Computed values

r2SCAN gives CuRu2La3I (#160) a current spin polarisation (positive for majority spin) of 0.0 %, an ω_p,min over all directions of 0.95 eV, a largest principal plasma frequency of 2.38 eV, a ρλ product of 33.4 10⁻¹⁶ Ω m², a ρλ along the best axis of 24.6 10⁻¹⁶ Ω m² and a (ρλ)_max (worst axis) of 120.3 10⁻¹⁶ Ω m².